DFT results

ZrSi2 (space group Cmcm), Cl trapped at a vacancy of Zr, Cl next to 3 Zr and 7 Si, host Si displaced off the lattice sites, including the vacancy's formation, Cl taken from HCl with release of H2, removed Zr referred to the pure element by RPBE on rescaled r²SCAN geometries (remark: not checked against measurements) → energy of solution ΔE_sol (ZPE not included) 6.17 eV, impurity solution energy after r2SCAN zero-point correction 6.16 eV
cubic PtAl2 (space group Fm-3m, no. 225), point defect Br_i, energetically most favorable site, Br from gaseous Br2 dislodges Pt and takes its place, 8 Al and 1 Pt around Br, host Pt moved off regular sites by PBEsol on rescaled r²SCAN geometries (remark: not checked against measurements; the lowest interstitial has a host atom off its site, which may take a high barrier to reach; in the undisturbed crystal it would dissolve less, bind to vacancies much more strongly and perhaps move faster) → energy of solution ΔE_sol (ZPE not included) 0.82 eV, impurity solution energy after r2SCAN zero-point correction 0.83 eV
Ti atom dissolved interstitially in amorphous Al3O3N, in the 0 charge state, mean over the most stable site of each cell by HSE06 on r²SCAN geometries (remark: not checked against measurements; a learned potential made the glass) → solution energy relative to an isolated Ti atom -2.50 eV
VSi2 (space group P6222), interstitial O, most stable site, O next to 2 Si and 2 V, O taken from H2O with release of H2 by DFT (r2SCAN) (remark: not checked against measurements) → energy of solution ΔE_sol (ZPE not included) 2.66 eV, ZPE-corrected solution energy 2.47 eV
amorphous-phase Y2O3, one Ar atom, deepest energy well in a single cell, centered 1.41 Å from the closest atom of the undisturbed matrix, with a closest contact of 2.78 Å between Ar and Y by rev-vdW-DF2 on r²SCAN+rVV10 geometries (remark: not checked against measurements; a learned potential made the glass; bonds of the glass change) → insertion energy (from the gas phase, negative when bound) 1.44 eV
hexagonal NbSi2 (space group P6222, no. 180), point defect Rh_Si, Δμi ≤ 0 and vacancy E_f ≥ 0 as the only bounds on the rich limits, no limits from other compounds by DFT (r2SCAN) (remark: not checked against measurements) → defect formation energy of dissolved Rh, Nb-rich chemical potentials, bulk Rh reference 0.35 eV, defect formation energy of dissolved Rh, Si-rich chemical potentials, bulk Rh reference 1.16 eV
hexagonal TaB2 (space group P6/mmm, no. 191), point defect Rh_B by DFT (r2SCAN) (remark: not checked against measurements; the ideal crystal is unstable in this method) → dissolution energy of Rh with elemental bulk Rh and B as reference states 1.11 eV
tetragonal Nb4N3 (space group I4/mmm, no. 139), point defect O_i, preferred site, O chemical potential from O2(g) by RPBE on rescaled r²SCAN geometries (remark: not checked against measurements; the lowest interstitial has a host atom off its site, which may take a high barrier to reach; in the undisturbed crystal it would dissolve less, bind to vacancies more strongly and perhaps move faster) → energy of solution ΔE_sol (ZPE not included) -1.99 eV, impurity solution energy after r2SCAN zero-point correction -1.97 eV
tetragonal TiAl (space group P4/mmm, no. 123), bromine trapped by the aluminum vacancy, Br coordinated by 8 Ti and 4 Al, vacancy formation energy included, Br referenced to Br2 gas and removed Al to elemental Al by r²SCAN+rVV10 on rescaled r²SCAN geometries (remark: not checked against measurements; run without spin, though r2SCAN would give the crystal moments) → energy of solution ΔE_sol (ZPE not included) 2.10 eV, impurity solution energy after r2SCAN zero-point correction 2.11 eV
trigonal W2C (space group P-31m, no. 162), point defect Hf_W, Δμi ≤ 0 and vacancy E_f ≥ 0 as the only bounds on the rich limits, no limits from other compounds by DFT (r2SCAN) (remark: not checked against measurements) → defect formation energy of dissolved Hf, W-rich chemical potentials, bulk Hf reference -1.56 eV, defect formation energy of dissolved Hf, C-rich chemical potentials, bulk Hf reference -1.60 eV
an extra Mo atom in amorphous SiOₓ with x = 1.75, charge +2, Fermi level at mid-gap, mean over cells' lowest sites by DFT (r2SCAN) (remark: not checked against measurements; the glass is a bond-switching model) → solution energy relative to bulk Mo 6.51 eV, solution energy relative to an isolated Mo atom 0.90 eV
hexagonal MoP (space group P-6m2, no. 187), point defect O_i, most favorable position, O surrounded by 3 Mo and 6 P atoms, supplied by H2O decomposition with H2 evolution by PBEsol on rescaled r²SCAN geometries (remark: not checked against measurements) → energy of solution ΔE_sol (ZPE not included) 2.95 eV, impurity solution energy after r2SCAN zero-point correction 2.74 eV
cubic Au (space group Fm-3m, no. 225), point defect Ag_Au by DFT (r2SCAN) (remark: not checked against measurements) → solution energy of Ag relative to bulk Ag -0.23 eV
hexagonal NbN (space group P-6m2, no. 187), point defect Ag_Nb by optB86b-vdW on r²SCAN geometries (remark: not checked against measurements) → dissolution energy of Ag with elemental bulk Ag and Nb as reference states 4.94 eV
borosilicate glass (BSG) with 4 B atoms per 15 Si atoms (Si30B8O72 cell), one triplet O2 molecule, deepest energy well in a single cell, centered 3.13 Å from the closest atom of the undisturbed matrix, with a closest contact of 3.00 Å between O and B by r²SCAN+rVV10 (remark: not checked against measurements; the glass is a bond-switching model; the search can miss sites where the gas takes an electron or reacts) → insertion energy (from the gas phase, negative when bound) -0.29 eV, zero-point vibrational energy (ZPVE) correction to the solution energy 0.02 eV
Mo atom dissolved interstitially in amorphous GeS2, charge state +3, EF at midgap, averaged over the lowest-energy site of each cell by DFT (r2SCAN) (remark: not checked against measurements; a learned potential made the glass; the guest binds to a flaw of the glass in some cells) → solution energy relative to bulk Mo 2.29 eV, solution energy relative to an isolated Mo atom -3.33 eV